Simulation summary

a thermal average over PBEsol's bands (fitted to HSE06's, with spin-orbit coupling) gives In3AlP4 [P-43m] a hole transport effective mass m*σ from HSE06 bands of 0.696 mₑ.

a thermal average over PBEsol's bands (fitted to HSE06's, with spin-orbit coupling) predicts that tetragonal RbMg4As2P [P4/mmm, #123] has a hole transport effective mass m*σ from HSE06 bands of 0.937 mₑ.

a thermal average over PBEsol's bands (fitted to HSE06's, with spin-orbit coupling) gives zinc-blende MgS (carriers: both) a hole transport effective mass m*σ from HSE06 bands of 1.815 mₑ.

a thermal average over PBEsol's bands (fitted to HSE06's, with spin-orbit coupling) gives 1T-HfS2 [P-3m1, #164] a hole transport effective mass m*σ from HSE06 bands of 0.641 mₑ.

a thermal average over PBEsol's bands (fitted to HSE06's, with spin-orbit coupling) predicts that zinc-blende BeS has a hole transport effective mass m*σ from HSE06 bands of 0.770 mₑ.

a thermal average over PBEsol's bands (fitted to HSE06's, with spin-orbit coupling) gives Cd2SeS [I-42d] (carriers: both) a hole transport effective mass m*σ from HSE06 bands of 0.871 mₑ.

a thermal average over PBEsol's bands (fitted to HSE06's, with spin-orbit coupling) gives tetragonal Cd2PbSiP4 [I-4, #82] a hole transport effective mass m*σ from HSE06 bands of 0.770 mₑ.